Simulation summary

r2SCAN+rVV10 run on Sr2MgBiSb in Cmc21 finished: first moment of the normalized strontium partial phonon density of states = 101 1/cm, first moment of the normalized magnesium partial phonon density of states = 209 1/cm, first moment of the normalized bismuth partial phonon density of states = 74 1/cm, first moment of the normalized antimony partial phonon density of states = 97 1/cm